Compound & Case & Functional & Remark & log10 of the pre-exponential factor for the reaction from the adsorbed state in s⁻¹ at 250 °C & log10 of the first-order rate constant for reaction of the adsorbed species, in s⁻¹, at 250 °C \\
\hline
Cu(111) (clean surface) & reaction [C5H4N]* + HfCl4 → Cl* + [C5H4N]HfCl3* at a full inhibitor layer of pyridine (bound by pyridine → C5H4N* + ½ H2; 4.7 per nm²), less one molecule per cell,, 1.48 nm² cell, gas at 10 Pa & transition-state theory on r²SCAN+rVV10 & not checked against measurements; from a constrained structure, not a true saddle; with estimated vibrations & 13.1 & 0.9 \\